Q: What does HISS give for Al on Ga's site with added F near the interface of amorphous HfO2 on amorphous InGaZnO4 (2.9 Å into the amorphous InGaZnO4 from interface 1) (remark: one site in one model; not checked against measurements)?
A: The detachment energy of fluorine as a free atom, with the charge state staying at +1 is 3.09 eV, the detachment energy of fluorine as a free atom, with the charge state staying at 0 is 2.00 eV, the binding energy with respect to atomic F (positive = exothermic binding) at E_F = E_V of amorphous InGaZnO4 is 1.33 eV and the detachment energy of fluorine as a free atom when the Fermi level lies at midgap of amorphous InGaZnO4 is 2.65 eV.

Task: estimate the TASK result for interstitial O near the Si(111)/SiO2 interface (0.9 Å into the Si from interface 1, bonded to 2 Si at charge 0) (remark: one site in one model; shallow levels aren't counted; the defect moves or rebonds away from this site).
Answer: equilibrium charge state for any Fermi level position in the Si gap 0.00 e

Q: What does RPBE ΔSCF on r2SCAN+rVV10 geometries give for an N atom (bonded to O and Co, and to 2 Cu of the surface) of intact adsorbed Co(CO)3(NO) on bare Cu(111) (coverage 1.14 per nm²) (remark: its lab check passed, but had no case like this)?
A: The N 1s core-level binding energy relative to E_F (calibrated against one experimental peak) is 398.47 eV.

Q: What does HSE06 give for Mg on Hf's site next to Ta on Hf's site in monoclinic HfO2 (P21/c) (charge 0, spin 1/2, about C1 symmetry, nucleus: Mg with 6 O at 2.01 to 2.25 Å, part of the defect, 2.16 Å from the atom with the most spin) (remark: this charge is never the stable one)?
A: The magnesium-25 quadrupole coupling constant eQV_zz/h is 4.27 MHz, the nuclear quadrupole coupling asymmetry η is 0.54, the spin-up minus spin-down electron count in the atom's Voronoi cell is -0.003 electrons, the s-projected spin magnetization within the atom's PAW sphere is -0.001 electrons and the PAW-sphere p spin population of the atom is -0.001 electrons.

Task: estimate the PBEsol on HSE06 geometries result for an N dangling bond (backed by two Si and one Ga) (charge +1; 1.3 Å into the amorphous Si3N4 from the interface at the Ga face (0001) of GaN; nearest its centre are N at 0.0 Å, Si at 1.7 Å and Si at 1.8 Å) in a stack of Si3N4 on the polar faces of GaN (remark: atoms' shifts narrowly missed their lab check; one small model of the interface; includes a wider rearrangement of the stack).
Answer: N 1s ΔBE due to the defect (initial state, single atom, r = 0.0 Å from the defect centre) -0.67 eV, Si 2p ΔBE due to the defect (initial state, single atom, r = 1.7 Å from the defect centre) 0.72 eV, Si 2p ΔBE due to the defect (initial state, single atom, r = 1.8 Å from the defect centre) 0.05 eV, Ga 2p ΔBE due to the defect (initial state, single atom, r = 2.0 Å from the defect centre) -0.13 eV, N 1s ΔBE due to the defect (initial state, single atom, r = 2.5 Å from the defect centre) 2.04 eV and N 1s ΔBE due to the defect (initial state, single atom, r = 2.7 Å from the defect centre) 2.65 eV

Task: estimate the r2SCAN on r2SCAN+rVV10 geometries result for a 4-cation-layer (0001) free-standing slab of La2O3 in the hexagonal P-3m1 phase (3 O→NH substitutions per face per 53 Å² cell, 2×2, hkl relative to a 3.9 Å × 3.9 Å × 6.1 Å cell) (remark: not checked against measurements).
Answer: E_surf (mean of both faces, relative to the crystal and free NH3 and H2O at 0 K) 2.35 J m-2, energy relative to the bulk hexagonal (P-3m1) phase and free NH3 and H2O at 0 K 981.5 meV per cation and energy per O-to-NH exchange on the clean film by reaction with NH3 and loss of H2O (products minus reactants) 1.738 eV

Task: estimate the PBEsol result for the band of the Ge-H stretch of GeH bonded to three Ge (5 modes per cell) at the reacting site before the step Ge-H* + Hf(NMe2)4 → Ge-Hf(NMe2)3* + HNMe2 on Ge(111) with a full monolayer of H in on-top sites (lateral cell size 1.2 nm²).
Answer: intensity-weighted mean harmonic frequency 1990 cm-1

Task: estimate the r2SCAN+rVV10//rev-vdW-DF2 result for the reaction NbCl5* → NbCl4* + Cl* on Si-terminated NbSi2(10-12) precovered with 13.7 Si per nm² (1.53 nm² cell) (remark: the same calculation in rev-vdW-DF2 missed its lab check on clean surfaces' barriers; a ligand has nearly left the adsorbed molecule; the layer has a lower arrangement that the search missed; the surface itself rearranges).
Answer: activation barrier relative to the adsorbed reactant 0.25 eV

Task: estimate the RPBE//rev-vdW-DF2 result for Mo(N(CH3)2)4 adsorbed on Mo(321) at a precoverage of 5.4 Si per nm² (simulation cell of 1.67 nm² in the surface plane) (remark: the same calculation in rev-vdW-DF2 missed its lab check on clean surfaces).
Answer: E_ads (negative if bound) 0.28 eV

Task: estimate the HSE06 result for the point defect Co_Hf in ordered Hf0.5Zr0.5O2 (No. 65) (using elemental reference phases for the atomic chemical potentials) (remark: a hybrid suits this metal reservoir poorly; not checked against measurements).
Answer: E_f(q = -3, E_F = E_VBM) 17.58 eV

Task: estimate the HSE06 result for a near-interface Ga vacancy, SiO2 on the polar faces of GaN (GaN (0001) Ga-face against SiO2, interface 1, 3.3 Å into GaN, site bonded to 4 N) (remark: one site in one model; this method missed its lab check).
Answer: a_iso (14N, atom with the most spin, q = 0) 10.6 MHz

Task: estimate the DD-r2SCAN result for the (Si_i + Bi_Si) complex in diamond cubic Si (No. 227) (spin state with total moment 0 μB for defect charge +3 and 1 μB for defect charge +2) (remark: one charge is never the lowest (negative U); the pair isn't bound at some charges; the carrier changes its orbital on the way; such barriers missed their lab check, and real ones can be far lower).
Answer: Marcus-theory energy barrier to electron capture, initial charge +3 0.36 eV, classical h⁺ capture barrier (CCD curve crossing, q_initial = +2) 0.01 eV and Marcus-theory energy barrier to hole capture, initial charge +2 0.00 eV

Task: estimate the r2SCAN with a full core hole result for an O atom (neighbours Zn at 1.89 Å (which has 4 O), Zn at 1.92 Å (4 O), In at 2.03 Å (6 O)) in reduced-density amorphous InGaZnO4 (ρ = 4.75 g cm⁻³) (pristine structure from quench run 7, 1 eV line broadening, absolute energy scale set by the measured peak of ZnO) (remark: not checked against measurements; a learned potential made the glass).
Answer: cross section at the 1st of 2 maxima in the O K-edge NEXAFS spectrum 0.88 Mb and O K-edge XAS peak cross-section (peak 2 of 2) 0.39 Mb

Task: estimate the HSE06 result for the (P_N + Li_Ga) complex in wurtzite GaN (charge -1, spin 1/2, about C3v symmetry, nucleus: Li with 3 N at 1.95 to 1.96 Å, 1 P at 2.37 Å and 3 Ga at 2.69 Å, part of the defect, 2.37 Å from the atom with the most spin).
Answer: A(⁷Li) principal value (smallest in magnitude) -0.11 MHz, A(⁷Li) principal value (middle in magnitude) -7.20 MHz and ⁷Li A-tensor eigenvalue with the largest absolute value -7.20 MHz

Q: What does HSE06 give for the near-interfacial P_Si defect with H incorporated in Si4O5N2-on-Si(001) (3.5 angstroms inside the silicon from interface 1) (remark: one site in one model; its depth differs with its charge)?
A: The net spin magnetic moment in charge state +2 is 0.00 μB.

Q: What does r2SCAN molecular dynamics give for a PKA on the B sublattice of BN (hexagonal BN structure, bonded to 3 N, 192-atom cell at 0 K, at r2SCAN+rVV10's lattice, kicked about 3° off [11-20], 33° from pointing at a bonded neighbour, on a line that passes 0.1 Å from the B atom 2.5 Å ahead, one trajectory after a recoil of 81 eV)?
A: The E_kin of the PKA at 2.08 fs is 64.08 eV, the E_kin of the PKA at 3.02 fs is 57.21 eV, the E_kin of the PKA at 4.75 fs is 49.81 eV, the E_kin of the PKA at 7.01 fs is 21.15 eV, the E_kin of the PKA at 10.06 fs is 1.46 eV and the E_kin of the PKA at 15.5 fs is 1.46 eV.